First-principles data

| crystal | case | theory | remark | initial-state Bader charge of F (no core hole) [e] | Q_Bader of F (final state, incl. core-hole charge) [e] |
|---|---|---|---|---|---|
| fluorinated (-111) surface of monoclinic HfO2 with 18.3 F atoms per nm² | surface F atom (bonded to Hf; 0.5 Å below the adsorbate-free surface's top heavy atom) beside intact adsorbed ZnEt2, adsorption density 0.76 nm⁻² | r²SCAN on r²SCAN+rVV10 geometries | the surface is metastable, as it has a lower form; a bond of the surface opens | -0.68 | 0.05 |